Simulation summary

- O migration at Pd(100) (toward the bulk), 1.6 O atoms/nm², from the lowest-energy site within 2.15 Å below the surface to the lowest-energy site at a depth of 2.15–4.3 Å: RPBE on rescaled rev-vdW-DF2 geometries (remark: not checked against measurements; not the effective barrier, as the route passes a lower minimum that would trap the atom) transition-state energy relative to the initial state, excluding zero-point energy 1.25 eV
- near-surface outward diffusion of atomic Cl in the Si-terminated NbSi₂(101̄2) slab, 1.0 at./nm² of Cl, subsurface-to-surface migration between the most stable sites, starting depth up to 2.15 Å: RPBE on rescaled rev-vdW-DF2 geometries (remark: not checked against measurements; a host atom moved far off its site; metastable, as a structure with a displaced host atom lies over 1 eV lower; a lower route may have been missed; not the effective barrier, as the route passes a lower minimum that would trap the atom) transition-state energy relative to the initial state, excluding zero-point energy 0.12 eV
- outward diffusion of F at the Si-terminated hexagonal MoSi₂(101̄1) surface, least tightly bound of 7 adsorbed F per cell (9.8 per nm²), returning to its most stable surface site from its most stable site up to 2.15 Å below, with the others kept on the surface: BEEF-vdW on rescaled rev-vdW-DF2 geometries (remark: not checked against measurements; a whole plane shifted sideways, so it may depend on the slab's size; the saddle leads to a state with another adatom moved; not the effective barrier, as the route passes a lower minimum that would trap the atom) transition-state energy relative to the initial state, excluding zero-point energy 0.05 eV
- near-surface outward diffusion of atomic N in the Si-terminated PtSi(011) slab, a, b, c labelled so that b < a < c, 1.3 N atoms per square nanometre, from the lowest-energy site no deeper than 2.37 Å to the lowest-energy site on the surface: rev-vdW-DF2 (remark: not checked against measurements; a whole plane shifted sideways, so it may depend on the slab's size; the saddle leads to a state with a displaced host atom; not the effective barrier, as the route passes a lower minimum that would trap the atom) transition-state energy relative to the initial state, excluding zero-point energy 1.37 eV